DFT results

B3 AlAs, pair made of an oxygen-on-arsenic substitution and an oxygen-on-arsenic substitution, charge +2, C2v symmetry, local vibrational mode: the 3rd highest of 10 found about its light atoms, shared by the defect's O and O by PBEsol at r2SCAN's lattice (remark: further local modes may be missing) -> ω$_{harm}$ (64-site cell, 1 k-point) 468 cm^-1
TS2 of H2O2-mediated oxidation of the Al-N bond in the AlCl2(H2O)-NH2 cluster (AlN model) in aqueous solution, 3 further explicit waters, etchant at 1 mol/L, multistep oxidation; at this point: N-O forms, Al-N breaks, O-O breaks and 2 H transfers by ωB97M-V/SMD//B3LYP-D4 (remark: probably too high, as this functional overestimates saddles with a long O-O bond) -> Wiberg bond index (WBI) for the Al-N bond to the departing group 0.11, IAO atomic charge at the Al centre 1.20 e, leaving N atom charge (IAO) -0.65 e
HBr adsorbed on bare NiO(100), coverage 0.73 per nm², reacted: split into Br (on Ni) and H (on O), 1 Br-H bond opened by RPBE-D3//r2SCAN+rVV10 (remark: not checked against measurements; no Hubbard U) -> reactive adsorption energy from the gas (negative if exothermic) -1.38 eV
wurtzite GaN (space group P6$_3$mc), antisite nitrogen on the gallium sublattice, charge +3, Cs symmetry, local vibrational mode: the 5th highest of 6, mostly of atoms other than the defect's N, in a phonon gap by DFT-r2SCAN -> mode KE fraction on an N neighbour at 1.40 Å from the defect N (higher value of 2 such neighbours) 0.53, kinetic energy distribution (KED) fraction of the mode for N at 1.40 Å from the defect N (lower-share atom of 2) 0.34, mode kinetic energy fraction on N at 1.31 Å from the defect's N 0.04
amorphous Ga-Zn oxide (Ga:Zn = 1:5), O atom (bonded to 1 Ga and 3 Zn; 2.82 Å from the defect) at an O vacancy with one H 2.6 Å away (charge -1; as H on metal; the missing O was bonded to 1 Ga and 2 Zn; the metals nearest to the vacant site are Zn at 1.4 Å, Zn at 1.5 Å, Zn at 1.8 Å, Ga at 2.5 Å and Zn at 2.9 Å) by HSE06 on r2SCAN geometries (remark: such values missed their lab check; a learned potential made the glass; it may ionize in a larger cell; metals trap two of the electrons, and in HSE06 such forms are almost never as stable as charge +1) -> ¹⁷O quadrupolar coupling constant C_Q -2.43 MHz
Mo (space group Im$\bar{3}$m), randomly distributed substitutional Zr on Mo sites, 12.0 for every 100 atomic sites of the perfect crystal by r2SCAN on PBEsol geometries -> DOS at E$_F$ 0.51 states/(eV atom)
HfZrO4 (space group Pc), Sc on Hf's site next to W on Hf's site, polar orthorhombic phase, Hf and Zr in alternate (001) planes, charge 0, spin 1/2, about C1 symmetry, nucleus: Hf with 7 O at 2.03 to 2.26 Å, 3.8 Å from the atom with the most spin by PBEsol on HSE06 geometries -> N↑ − N↓ in the atom's Voronoi cell 0.005 electrons
MoO$_2$Br$_2$(ads) → MoO$_2$Br(ads) + Br(ads) on Mo$_3$Si(110) (Si termination, H precoverage 14.8 nm⁻²), 1.35 nm² surface supercell by harmonic transition-state theory on RPBE//rev-vdW-DF2 (remark: the barrier may be too high, as the path starts above the reactants' lowest state; the layer rearranges into a higher form than its reference, and a lower one may exist; may be too fast, as any rise to the separated fragments isn't counted) -> log10 of the reactive uptake coefficient at 300 °C, excluding site blocking by the layer -7.8
amorphous multicomponent oxide with In, Ga and Zn cations in a mole ratio of 1:4:1, O atom (neighbours Ga at 1.84 Å (which has 4 O), Ga at 1.95 Å (5 O), Ga at 2.06 Å (5 O); 3.13 Å from the defect) at an O vacancy (charge 0; the missing O was bonded to 1 In, 1 Ga and 1 Zn; nearest metals Ga at 1.5 Å, In at 1.6 Å, Zn at 2.2 Å, Ga at 3.3 Å and Ga at 3.6 Å), broadened by 1 eV, energy scale aligned to the experimental peak of ZnO by LAK with a full core hole on r2SCAN geometries (remark: such values missed their lab check; a learned potential made the glass) -> oxygen K-edge XAS onset (0.25 Mb cross-section threshold) 532.35 eV, centre of gravity of the oxygen K-edge X-ray absorption spectrum over 528–548 eV 538.61 eV, oxygen K-edge absorption peak energy (1st of 4 peaks) 534.5 eV, energy position of oxygen K-edge XANES peak 2 of 4 539.0 eV, O K-edge XAS peak energy E$_{peak}$ (3rd of 4) 541.0 eV, O K-edge XANES peak energy (peak 4 of 4) 543.9 eV
α-Al$_2$O$_3$ (space group R$\bar{3}$c), ruthenium-on-aluminum substitution, charge 0, spin 1/2, about C3 symmetry, nucleus: Al with 6 O at 1.84 to 2.02 Å, 2.67 Å from the atom with the most spin by r2SCAN on HSE06 geometries (remark: the isotropic part lacks core polarization) -> a$_{iso}$(²⁷Al) 2.29 MHz, ²⁷Al dipolar hyperfine coupling b (A$_∥$ = a$_{iso}$ + 2b) 0.86 MHz
RuCl(CO) on Al/Ru-terminated RuAl(110) by rev-vdW-DF2 -> Bader net charge Q$_{ads}$ -1.61 e, change in work function due to adsorption of one adsorbate per 1.01 nm² 0.23 eV, highest harmonic vibrational frequency of the adsorbate 1445 cm^-1
zinc-blende CdTe, cadmium divacancy, charge -2, atom: Cd with 3 Te at 2.76 to 2.79 Å, 5.1 Å from the defect by PBEsol ΔSCF on r2SCAN geometries (remark: such values missed their lab check, which had only other elements) -> Cd 3d core-electron binding energy shift (ΔCEBE) relative to the pristine lattice 0.13 eV
bare Ta(110), C atom (in C2H5Al; bonded to 3 H and Al) of reacted AlMe3 (split into C2H5Al (on Ta), H (on Ta) and CH3 (on Ta)), coverage 0.81 per nm² by r2SCAN+rVV10 (remark: other products may be lower) -> bond length d(C-H) 1.09 Å, bond length d(C-Al) 1.96 Å, height above the topmost non-hydrogen atom of the adsorbate-free surface 4.1 Å
pristine Ti(0001), Si atom (in C6H12NSi2; bonded to N and 3 C; one of 2 alike) of reacted SiMe3(NHSiMe3) (split into C6H12NSi2 (on Ti) and 7 × H (on Ti)), adsorbate coverage of 0.84 per nm² by r2SCAN ΔSCF on r2SCAN+rVV10 geometries (remark: not checked against measurements; other products may be lower) -> core-level Si 2p3/2 binding-energy shift (relative to Si bonded to N and 3 C in gaseous SiMe3(NHSiMe3), after adding the adsorbate-free surface's work function) -0.70 eV, initial-state part of the Si 2p3/2 shift (relative to Si bonded to N and 3 C in gaseous SiMe3(NHSiMe3), after adding the adsorbate-free surface's work function) 1.57 eV, final-state (screening) part of the Si 2p3/2 shift (relative to Si bonded to N and 3 C in gaseous SiMe3(NHSiMe3), after adding the adsorbate-free surface's work function) -2.27 eV
O interstitial in amorphous In-Zn-O (In:Zn = 1:1), charge -2, as an oxide ion, with O bonded to In at 2.08 Å, In at 2.10 Å, In at 2.11 Å by DFT-r2SCAN (remark: a learned potential made the glass) -> highest local vibrational mode frequency of the defect (harmonic, frozen host) 581 cm^-1, Bader charge on that O atom -1.29 e
reaction Rh(CH2CHCHCH2)(Cp)* → Rh(Cp)* + CH2CHCHCH2* on Rh(111) precovered with 12.7 H per nm², 1.57 nm² surface supercell by rev-vdW-DF2 (remark: this method missed its lab check on clean surfaces' barriers; no saddle was found on the path; the clean surface's value is doubtful) -> shift in the gas-referenced energy maximum of the proposed path relative to the clean surface 1.89 eV
gas-phase ion-pair formation e⁻ + Hf(OMe)4(OMe2) → Hf(OMe)3(OMe2)⁺ + OCH3⁻ + e⁻ by ωB97M-V//ωB97X-D3(BJ) (remark: not checked against measurements) -> thermodynamic threshold (T = 0 K) 7.71 eV
heterobilayer of parallel GaSe-type AlSe stacked on HfSe$_2$ in the AbC BccB configuration, stacking sequence read from the bottom up, capital letters denote anions, lattice-matched by strain by rev-vdW-DF2 (remark: not checked against measurements; sensitive to the choice of valence shells) -> energy relative to AbC AbbA stacking 17.07 meV per unit cell, interlayer spacing d (between the facing atomic planes) 3.235 Å
monoclinic ZrO2 (space group P21/c), Hf on Zr's site next to interstitial H, charge +1, atom: O with 1 H at 0.98 Å, 1 Hf at 2.18 Å, 2 Zr at 2.22 to 2.31 Å and 1 O at 2.60 Å, 1.0 Å from the defect by HSE06 ΔSCF on r2SCAN geometries (remark: such values missed their lab check) -> ΔE$_B$(O 1s) relative to the same site in the perfect lattice 2.50 eV, O 1s core-level binding energy shift relative to the average over O sites in the perfect crystal 2.25 eV
α-cristobalite SiO$_2$(101) surface with 4.9 single silanol groups per nm², band of the skeletal bend at C bonded to O and Ru (mixed with the symmetric Ru-C stretch of C bonded to O and Ru; skeletal bend at Ru bonded to six C and O; the 2nd highest in wavenumber of 3 such; one mode per cell) at the reacting site after the step Ru(chd)(CO)3 → Ru(chd)(CO)2* + CO (chd = 1,3-cyclohexadiene), 1.6 nm² supercell by rev-vdW-DF2 (remark: such values missed their lab check in r2SCAN+rVV10; the product may have lower forms) -> harmonic frequency 474 cm^-1
tetragonal rutile SnO$_2$, iron-on-tin substitution, spin state with total moment 3 μB for defect charge +1 and 4 μB for defect charge 0 by DFT-HSE06 (remark: a lower electronic state was found; such values missed their lab check) -> Franck–Condon relaxation energy in charge state +1 after a vertical transition from charge state 0 0.76 eV, Huang–Rhys factor for lattice relaxation after the charge-state change 0 → +1, evaluated in charge state +1 14, 1D effective phonon energy ħΩ, charge +1, +1/0 CCD 45 meV, Franck–Condon relaxation energy in charge state 0 after a vertical transition from charge state +1 0.91 eV, Huang–Rhys factor for lattice relaxation after the charge-state change +1 → 0, evaluated in charge state 0 16, 1D effective phonon energy ħΩ, charge 0, +1/0 CCD 50 meV
zero-bias junction of w-Al$_{0.67}$Sc$_{0.33}$N(0001) with Ti-terminated TiN(111) on both sides, 8 cation planes thick, ordered alloy with zigzag chains of the rarer cation, rock-salt TiN strained to fit the film, abrupt single-domain model, with 1/3 H added for each outermost cation at its top interface by TASK on r2SCAN+rVV10 geometries (remark: not checked against measurements; the electrode is strained by up to 5.6%; such voltages were far off in lab checks, mostly with the wrong sign) -> built-in voltage V$_{bi}$ (top minus bottom electron barrier, D = 0) -0.14 V
zinc-blende ZnSe (space group F$\bar{4}$3m), chromium-on-zinc substitution, spin state with total moment 4 μB for defect charge 0 and 5 μB for defect charge -1 by DD-r2SCAN (remark: such values missed their lab check) -> spectral width of the emission at T = 0 K (e⁻ capture, initial q = 0) 0.15 eV
free-standing (111) slab of polar orthorhombic (Pca21) Hf$_{0.5}$Zr$_{0.5}$O$_2$ with 6 cation layers, polar axis c, Hf and Zr in alternate planes, with 1 × (OH⁻ added on the positive face and H⁺ added on the negative face), doped with 2 Y for Hf and 1 O vacancy per 45 Å² cell, dopants in the outermost cation layer at the polarization's negative face by r2SCAN+rVV10 (remark: not checked against measurements; includes a lasting rearrangement of the host; sensitive to the arrangement of H; the k-mesh can miss a band edge) -> ionisation potential at the positive polar surface 6.58 eV, ionisation energy at the polarisation's negative face 5.02 eV, depth of the conduction band minimum below the vacuum level of the positive polar face 2.68 eV, EA (negative polar face) 1.12 eV, calculated E$_g$ (counting any surface states) 3.90 eV
hydrogen-covered InN(000$\bar{1}$), reaction Ga(CH3)3(g) + H* → Ga(CH3)2* + CH4(g) (exchange with a surface group; the molecule's C atom bonds to the surface group's H atom, and the rest of the molecule stays on the surface) at a surface N atom, θ(H) = 3/4, in-plane cell area 1.30 nm² by r2SCAN+rVV10 (remark: not checked against measurements) -> precursor-state adsorption energy before reaction (negative = bound) -1.87 eV, reaction energy after desorption of the gaseous product, relative to the separated reactants -0.81 eV, energy of reaction from isolated reactants to adsorbed products, before any product desorbs -1.01 eV, desorption energy E$_{des}$ (gaseous product) 0.21 eV
interstitial H in amorphous In-Sn oxide (In:Sn = 5:1), 155-atom sample no. 3 by HSE06 (relaxed in HSE06) + transition-state theory with r2SCAN prefactors (remark: a learned potential made the glass; the activation energy is too high, to judge by measurements on In-Ga-Zn oxides) -> log10 of the defect diffusivity in cm²/s, charge +1, 100 °C -18.9, log10 of the defect diffusivity in cm²/s, charge +1, 200 °C -15.0, log10 of the defect diffusivity in cm²/s, charge +1, 300 °C -12.5, log10 of the defect diffusivity in cm²/s, charge +1, 400 °C -10.8
aqueous cleavage of the Sn-O bond of Sn(CH3)2(OH)-OSn(OH)2CH3 (a cluster model of a tin-oxo resist) by acid hydrolysis with H3O⁺, hydrolysis reaction, 3 additional explicit waters, etchant concentration 1 mol/L by ωB97M-V/SMD//B3LYP-D4 (remark: this method missed its lab check; no saddle was found, so a constrained structure stands in for it; includes the metal's uptake of water; the metal may hold too few waters; forms with a further bridge, which can be much lower, were left out) -> transition-state electronic energy for Sn–O bond cleavage relative to separated reactants -68.3 kJ/mol
diamond-cubic Ge (space group Fd$\bar{3}$m), pair made of sulfur on a lattice site and boron on a lattice site, at the measured lattice, charge 0, spin 1/2, about Cs symmetry, nucleus: S with 1 B at 2.01 Å and 2 Ge at 2.46 Å, part of the defect, 2.96 Å from the atom with the most spin by r2SCAN on HSE06 geometries -> e²Qq/h of ³³S 20.9 MHz, N↑ − N↓ in the atom's Voronoi cell 0.118 electrons
YAG (Y$_3$Al$_5$O$_{12}$) (space group Ia$\bar{3}$d), silver-on-aluminum substitution, 16a site, CN = 6 (O), d$_{avg}$ = 1.92 Å by r2SCAN with HSE06 band edges -> 0–0 transition energy for electron capture starting from charge state 0 3.34 eV, d$_{FC}$ (electron capture, initial charge state 0) 1.13 eV, avg. phonon energy (e⁻ capture at q = 0) 71 meV, Huang–Rhys factor S (lower bound, electron capture, q = 0) 15.9, configuration-coordinate crossing-point barrier for electron capture by the 0 charge state 1.08 eV, spectral width of the emission at T = 300 K (e⁻ capture, initial q = 0) 0.71 eV
amorphous In-Zn mixed oxide with a molar In-to-Zn ratio of 5:1, O atom (neighbours Zn at 1.96 Å (which has 4 O), In at 2.11 Å (5 O), In at 2.19 Å (6 O), In at 2.22 Å (6 O)), sample 3, generated by quenching, no defect introduced by HSE06 ΔSCF on r2SCAN geometries (remark: not checked against measurements; a learned potential made the glass) -> O 1s BE shift vs. mean O BE of the defect-free film 0.07 eV
short-circuited capacitor of tetragonal P4mm PbTiO$_3$ (001) between a SrO-terminated SrRuO$_3$(001) bottom electrode and an Al(001) top electrode, film 17 cation planes thick, TiO$_2$-terminated, cubic perovskite SrRuO$_3$ and fcc Al both strained to fit the film, abrupt interfaces and a single domain, polarized downward by r2SCAN+rVV10 (remark: not checked against measurements; an electrode reconstructed) -> out-of-plane lattice strain in the center of the film relative to bulk under the same in-plane strain -0.4 %
rutile-type TiO$_2$ with 1 In and 1 Ta substituted on the Ti sublattice per 16-formula-unit cell, most stable arrangement identified, unstressed, Cm (No. 8), ideal rutile frame with a ≤ b, mechanically clamped monodomain at 0 K by DFT-PBEsol (remark: the same calculation in r2SCAN+rVV10 missed its lab check; the rutile cell can't hold a distortion that may lower it; functionals disagree on how polar it is; the cell is polar, so this may be a frozen ferroelectric's response; undoped rutile TiO2 comes out much too soft) -> smallest principal static dielectric constant ε$_s$,min 224, intermediate principal static dielectric constant 233, static dielectric constant ε$_s$ (largest principal component) 343